Simulation summary

Mg3Se2S (space group Cmc2_1) by r²SCAN -> ΔH_f -1.53 eV per atom
MoCoP (space group Pnma) by r²SCAN -> ΔH_f -0.56 eV per atom
Tl2ZrO3 (space group Pnma) by r²SCAN -> ΔH_f -2.19 eV per atom
Cu6InGe (space group Pmm2) by r2SCAN+rVV10 -> ΔH_f 0.00 eV per atom
calcium carbide (CaC2) (space group I4/mmm) by r2SCAN+rVV10 -> ΔH_f -0.14 eV per atom [lab value: formation enthalpy -59.8 kJ/mol (C11, 298 K)]
NaNiSbO4 (space group Imma) by r²SCAN -> ΔH_f -1.56 eV per atom
TiCrC2 (space group P6_3/mmc) by r²SCAN -> ΔH_f -0.43 eV per atom
Ca2AsI (space group R-3m) by r2SCAN+rVV10 -> ΔH_f -1.65 eV per atom